First-principles data

Bi2Ge2S5 (space group P-3m1), (0001) surface | r2SCAN+rVV10 | ionization potential (IP) 5.90 eV
(0001)-oriented rhombohedral GaSi4Te surface (space group R3m) | r2SCAN+D4 | ionization potential (IP) 5.04 eV
LiCa2ICl4 (space group P-1), (001) surface | DFT (r2SCAN) | ionization potential (IP) 7.53 eV
(111)-oriented monoclinic AlNiO2 surface (space group C2/m) | DFT (r2SCAN) | ionization potential (IP) 4.45 eV